{"compound": "ZrTi2Sb3", "space_group": "Pmc21", "method": "r2SCAN", "E_f [eV per atom]": -0.59}
{"compound": "Ca2PbUO6", "space_group": "R3", "method": "r2SCAN", "E_f [eV per atom]": -2.92}